{"compound": "P63mc phase of GaN incorporating 1.2×10²¹ Te atoms per cm³ in place of 2.78% of its N atoms", "system": "periodic neutral impurities, r2SCAN lattice of the undoped host, spin-orbit coupling neglected", "method": "LAK on r2SCAN geometries", "remark": "not checked against measurements", "electron–dopant coupling strength (RMS matrix element × cell volume, Δk = 0.61 Å⁻¹, 1.21 eV from the CB edge) [eV Å³]": 98}
{"compound": "crystalline InGaZnO₄ (R3m) at a substitutional Si doping level of 3.1×10²¹/cm³ (In-site fraction 25%)", "system": "crystalline, Ga and Zn in distinct layers, ordered neutral dopants, lattice constants fixed at pristine r2SCAN values, SOC neglected", "method": "LAK on r2SCAN geometries", "remark": "not checked against measurements", "electron–dopant coupling strength (RMS matrix element × cell volume, Δk = 1.12 Å⁻¹, 2.69 eV from the CB edge) [eV Å³]": 17}